At the r2SCAN level, the (101) surface plane of Si₂BP [I-42d, No. 122] (outermost layer a half layer of Si, subsurface P, from the bulk band edges) shows an E_vac − E_CBM of 4.64 eV. According to HSE06, a substitutional Zr impurity at the Y site (ZrY) in YCuOSe [P4/nmm, No. 129] has an ε(+1/0) − E_v of 1.99 eV, an E_c − ε(+1/0) of 0.44 eV, an ε(0/-1) − E_v of 2.02 eV and an E_c − ε(0/-1) of 0.41 eV. At the r2SCAN+rVV10 with HSE06 band edges level, a substitutional Mg impurity at the Al site (MgAl) in ordered In₀.₈₇₅Al₀.₁₂₅As [F-43m, No. 216] shows an ε(0/-1) − E_v of 0.04 eV and an E_c − ε(0/-1) of 0.66 eV. According to r2SCAN with HSE06 band edges, a vacant F site (VF) in Sr₂BN₂F [Pnma, No. 62] has a ZPL (h⁺ capture at q = 0) of 2.24 eV, a lattice relaxation energy for hole capture by the 0 charge state of 0.93 eV, a mean phonon energy of the q → q + 1 hole-capture transition with q = 0 of 36 meV, a lower limit on the Huang–Rhys factor for hole capture by a center of charge 0 of 25.8, a classical barrier ΔE_b for non-radiative hole capture in the 0 charge state of 0.47 eV and an emission maximum assuming radiative hole capture by a center of charge 0 of 1.32 eV. At the r2SCAN level, the (10-10) surface plane of 4H-aluminum nitride (outermost layer AlN, subsurface Al₂N₂) shows a change in distance of the outermost Al atoms from the slab midplane on relaxation of -0.23 angstrom and a change in distance of the outermost N atoms from the slab midplane on relaxation of -0.04 angstrom. According to r2SCAN with HSE06 band edges, a S-on-Zn antisite defect (SZn) in ordered ZnSe₀.₅S₀.₅ [R3m, No. 160] (Wyckoff position 3a (0, 0, 0)) (remark: further charges may be stable) has a number of unpaired electrons in the +2 charge state of 0.00, a number of unpaired electrons in the +1 charge state of 1, a number of unpaired electrons in the 0 charge state of 0.00 and a number of unpaired electrons in the -2 charge state of 0.00. At the HSE06 level, a statistically disordered mixed crystal of Cu₀.₈₇₅Ag₀.₁₂₅AlSe₂ [I-42d, No. 122] shows a computed band gap with SOC of 2.23 eV and a computed bandgap bowing coefficient b of 0.32 eV. At the HSE06 level, interstitial Mn diffusion in gallium oxide (β-phase, +3 charge state, unpaired electrons: 4) (remark: this method missed its lab check) shows an E_mig for diffusion along [0 1 0] of 0.57 eV.